Computed values

Crystal; Symmetry; System; Theory; Remark; Direction-averaged hole mass mh (harmonic mean) [m0]
ordered Hf0.5Ti0.5O2; Pmmn, orthorhombic; under 8 GPa pressure; optB88-vdW; -; 1.105
ordered Si0.5Ge0.5O2; F-43m, cubic; -; DFT (r2SCAN); doubtful; 1.721